{"formula": "fourth transition state in the aqueous cleavage of the Si-O bond of Si(OH)3-OGe(OH)3 (a cluster model of SiGe's oxide) by water", "case": "3 further explicit waters, in pure water, associative path; at this point: Si-O breaks", "xc": "B3LYP-D4/C-PCM", "Si(central)–O(leaving) bond length [Å]": 2.314, "magnitude of the imaginary wavenumber [cm^-1]": 135}
{"formula": "the gas-phase dissociation tBu → Me2C=CH2 + H", "case": "parent molecule: tert-butyl radical", "xc": "PBE0-D3(BJ)//ωB97X-D3(BJ)", "remark": "not checked against measurements", "ΔE_diss(0 K) [eV]": 1.65}